WCrB2 (I41md), (100) surface, 6.0 Å film by PBEsol → density of states within about 0.2 eV of the Fermi level 0.713 states/eV per atom
Pd3Ge4 (R-3m), (11-20) surface, 3.9 Å film by r2SCAN (remark: doubtful) → density of states within about 0.2 eV of the Fermi level 0.460 states/eV per atom